Computed values

With r²SCAN+D3(BJ), we obtain for 1T-VS2 (space group P-3m1) a volume of 17 Å³ per atom. Calculations on Ca2Pt2SiGe5 (space group Amm2) with r²SCAN-L yield a density of states within about 0.4 eV of the Fermi level of 0.320 states/eV per atom. Calculations on Ca6SnSiO2 (space group Pmma) with SevenNet-l3i5+D3(BJ) (machine-learned potential) yield a formation energy of -1.7 eV per atom. With PET-OMat-S (machine-learned potential), we obtain for the (112̄0) surface of SrGa₂Si₂ (space group P3̄m1, no. 164) (slab thickness = 8.4 Å) a surface energy of 0.6 J/m². With DFT (PBEsol), we obtain for Y substituting for Zr in ZrO2 (space group Pca21) (1 in 8) a net spin moment of the cell of 0.984 μB and a largest spin moment on one atom of 0.152 μB. Calculations on the (110) surface of PdAuIn2 (space group Fm-3m) (11.7 Å film) with TM (remark: doubtful: it includes the strain energy of another functional's geometry) yield a surface energy of 0.9 J/m². Calculations on a neutral Ta_Ti center in Hf₂TiTaN (space group P4/mmm, no. 123) (30 atoms per supercell) with DFT (r2SCAN) yield a density of states within about 0.4 eV of the Fermi level of 0.631 states/eV per atom. With WC, we obtain for RhNi₄Cu₄ (space group I4/mmm, no. 139) a density of states within about 0.2 eV of the Fermi level of 1.363 states/eV per atom, a spin polarisation near the Fermi level of -17.68 % and a largest spin moment on one atom of 0.126 μB. Calculations on the (100) surface of MgSeO₃ (space group Pnma, no. 62) (slab thickness = 11.8 Å) with TASK yield an electron affinity of 2.4 eV. Calculations on Ba2IrZnN (space group P4/mmm) with PET-OMAD-S (machine-learned potential) yield a formation energy of -0.4 eV per atom. Calculations on the (112̄0) surface of AlNbC₂ (space group R3̄m, no. 166) (slab thickness = 7.8 Å) with DFT (PBEsol) yield a surface energy of 3.0 J/m². Calculations on a neutral Oᵢ center in NaHCN₂ (space group Pbcm, no. 57) (40-atom cell, chemical potentials of the pure elements) with DFT (LDA) (remark: doubtful: it includes the strain energy of another functional's geometry) yield a formation energy of -0.9 eV. Calculations on the (010) surface of ordered In₀.₅Sc₀.₅N (space group Pmc2₁, no. 26) (slab thickness = 18.3 Å) with DFT (PBEsol) yield a computed smallest direct gap of 1.675 eV. Calculations on P substituting for C (site 4 of 6) in Sn3Si5C6Ge2 (space group P1) (1 in 12) with DFT (LDA) (remark: doubtful: it includes the strain energy of another functional's geometry) yield a substitution energy of 0.4 eV. With DFT (LDA), we obtain for a neutral Nᵢ center in TaMoCN (space group P3m1, no. 156) (32-atom cell, chemical potentials of the pure elements) (remark: doubtful: it includes the strain energy of another functional's geometry) a formation energy of 2.4 eV. Experimentally, SiO2 (P3221) has a bulk modulus of 37.7 GPa (alpha-quartz, single crystal, 298 K, adiabatic, ultrasonic interferometry). With rigid-ion Morse (force field), we obtain for quartz (SiO₂) (space group P3₂21, no. 154) a bulk modulus of 38 GPa.